Simulation summary

An O atom (bonded to 3 Ga; 3.04 Å from the defect) at an O vacancy (charge 0; the missing O was bonded to 4 Ga; nearest metals Ga at 1.5 Å, Ga at 2.0 Å, Ga at 2.3 Å, Ga at 2.4 Å and Ga at 3.3 Å) in amorphous In-Ga oxide (In:Ga = 1:5) was studied in LAK on r²SCAN geometries (remark: such values missed their lab check; a learned potential made the glass), where its ¹⁷O quadrupole coupling constant (C_Q) equals 4.37 MHz.
Within rev-vdW-DF2, the decomposition of surface-bound O2 to 2 surface-bound oxygen atoms on Ir(211) already carrying 9.1 O per nm² (surface cell area 1.09 nm²) (remark: this method missed its lab check on clean surfaces' barriers; the layer has a lower arrangement that the search missed; the layer rearranges into a higher form than its reference, and a lower one may exist; the search may have missed a lower arrangement of the layer) is found to have a ΔΔE_TS (covered − clean, each vs. gas phase) of 1.70 eV.
Within r²SCAN, a defect pair of a sodium dopant on a zinc site and a nitrogen dopant on an oxygen site in wurtzite zinc(II) oxide (charge +4, C1 symmetry, local vibrational mode: the 2nd highest of 5 found about its light atoms, mainly a stretch of O-N) (remark: further local modes may be missing) is found to have a fractional contribution of the defect's nitrogen atom to the kinetic energy of the mode of 0.63, a modal KE fraction (O neighbour, 1.27 Å from defect N) of 0.35, a modal KE fraction (O neighbour, 1.25 Å from defect N) of 0.02 and a polar angle θ of the displacement relative to c (defect N) of 84 deg.
I elimination from adsorbed cyclo[CH(SiI)CHCHCHCH] to cyclo[CH(Si)CHCHCHCH]* and I* on the ZrSi2(021) surface terminated by Si (axes c < a < b) was studied in RPBE//rev-vdW-DF2 (remark: not checked against measurements), where its reaction energy E_rxn, non-interacting separate adsorbates equals -1.08 eV.